DFT results

YNiIn in P-62m, (10-10) surface, 19.1 Å film; HSE06 hybrid DFT; work function: 3.21 eV
WRu<sub>5</sub>, (10-10)-oriented film, approximately 8 Å in thickness, {11-20}-oriented in the parent hexagonal frame, iridium in place of the outermost ruthenium; DFT-LDA; work function: 4.76 eV
Sc<sub>4</sub>PtCu<sub>2</sub>Al(11-20) surface in R-3m, d<sub>slab</sub> = 4.6 Å; HSE06 hybrid DFT; work function: 3.42 eV
V<sub>2</sub>Fe(11-20) surface in P-3m1, d<sub>slab</sub> = 8.1 Å; r2SCAN+rVV10; work function: 4.82 eV